Calculated properties

1. a free-standing (100) film of 6 cation layers cut from polar orthorhombic (Pca21) ZrO2, polar axis c, 1×2 cell, bare, doped with 1 Ce for Zr per 51 Å² cell, dopants in the outermost cation layer: PBEsol on r2SCAN+rVV10 geometries (remark: the same calculation in r2SCAN+rVV10 missed its lab check; the doped film is only metastable with the dopants in the middle) segregation energy from the film's middle (negative if favorable) -0.802 eV per Ce